| crystal | case | functional | Mg-O bond length of the newly formed bond in the product [Å] |
|---|---|---|---|
| hydroxylated bixbyite In2O3(111), OH_br density = 3.4 nm⁻² (br = bridging) | reaction O-H* + MgCp2 → O-Mg(C5H5)* + CpH (first ligand exchange), 1.78 nm² cell | r2SCAN+rVV10 | 1.94 |